TaWB2 in C2/m, (21-1) surface | r²SCAN | adsorption energy of whole N2 in r2SCAN -0.80 eV
ScCoGa in Pnma, (101) surface | r²SCAN | adsorption energy of whole N2 in r2SCAN -1.46 eV
orthorhombic SrLaNiSn in Pnma, No. 62, (101) surface | r²SCAN | adsorption energy of whole N2 in r2SCAN -2.62 eV
trigonal Li24CuZn7P4 in P3m1, No. 156, (0001) surface | r²SCAN | adsorption energy of whole N2 in r2SCAN -1.44 eV
LuZrGa4 in I-4m2, (001) surface | r²SCAN | adsorption energy of whole N2 in r2SCAN -0.68 eV
monoclinic ZrTiGeSi3 in C2, No. 5, (100) surface | r²SCAN | adsorption energy of whole N2 in r2SCAN -0.69 eV
PrOs2 in Ama2, (100) surface | r²SCAN | adsorption energy of whole N2 in r2SCAN -1.45 eV
trigonal Li6Zn2P in P-3m1, No. 164, (0001) surface | r²SCAN | adsorption energy of whole N2 in r2SCAN -0.59 eV
La2SnO in Pnma, (210) surface | r²SCAN | adsorption energy of whole N2 in r2SCAN -1.01 eV
orthorhombic La2PbBi in Cmcm, No. 63, (010) surface | r²SCAN | adsorption energy of whole N2 in r2SCAN -0.86 eV
La2Si3 in Cmcm, (010) surface | r²SCAN | adsorption energy of whole N2 in r2SCAN -0.72 eV
cubic HfNi12Zn3 in Im-3m, No. 229, (111) surface | r²SCAN | adsorption energy of whole N2 in r2SCAN -0.87 eV
orthorhombic Ba7Al2Bi in Cmc21, No. 36, (010) surface | r²SCAN | adsorption energy of whole N2 in r2SCAN -2.35 eV
orthorhombic Ba6Bi3O in Cmc21, No. 36, (221) surface | r²SCAN | adsorption energy of whole N2 in r2SCAN -1.06 eV
CrMn7Si2B3 in Pmmn, (001) surface | r²SCAN | adsorption energy of whole N2 in r2SCAN -0.80 eV
monoclinic Er2Ru2Sn in C2/c, No. 15, (11-1) surface | r²SCAN | adsorption energy of whole N2 in r2SCAN -1.78 eV